Computed values

Formula & Symmetry & System & Method & Substitution energy [eV] \\
\hline
Ba$_{2}$AuSn$_{3}$ intermetallic & Fmmm, no. 69 & Pt-for-Au substitution, substituted fraction x = 1/4 & PET-OMAD-S (machine-learned potential) & -0.26 \\